formula & space group & system & theory & remark & result \\
\hline
TaVC$_2$ & P$\bar{6}$, no. 174 & at 15 GPa & DFT-PBEsol & doubtful: the average over energy may be far from the value at the Fermi level itself, and can even change the other way & density of states within about 0.4 eV of the Fermi level 0.446 states/eV per atom \\
Ni$_9$Fe$_2$Mn & Cmmm, no. 65 & (001) biaxial strain, ε$_∥$ = +1.6%, ε$_⊥$ = 0 & BLYP & - & density of states within about 0.4 eV of the Fermi level 0.771 states/eV per atom; spin polarisation near the Fermi level -42.94 %; largest spin moment on one atom 3.200 μB \\
Ni$_{13}$Y$_3$B$_2$ & P6/mmm, no. 191 & at 3 GPa & DFT (LDA) & - & density of states within about 0.4 eV of the Fermi level 0.763 states/eV per atom; largest spin moment on one atom 0.001 μB \\
AlZr$_3$C$_2$ MAX phase & P6$_3$/mmc, no. 194 & - & DFT-PBE & - & density of states within about 0.4 eV of the Fermi level 0.304 states/eV per atom \\
Mo$_3$WHf$_2$N$_6$ & P3m1, no. 156 & [0001] axis strained uniaxially by -1.6% & DFT-PBEsol & - & density of states within about 0.4 eV of the Fermi level 0.390 states/eV per atom; energy relative to the unstrained cell 5.296 meV/atom; uniaxial stress, positive in tension -10.13 GPa \\
Al$_2$B$_4$N$_3$Sb$_3$ & Amm2, no. 38 & - & r2SCAN+rVV10 & - & density of states within about 0.4 eV of the Fermi level 0.182 states/eV per atom \\
WCu9Al2 & P-3m1 & at 2.5 GPa & DFT-PBEsol & - & density of states within about 0.4 eV of the Fermi level 0.323 states/eV per atom \\
ZrHf$_2$WS$_5$Se$_3$ & Pm, no. 6 & - & DFT-r2SCAN & - & density of states within about 0.4 eV of the Fermi level 0.294 states/eV per atom \\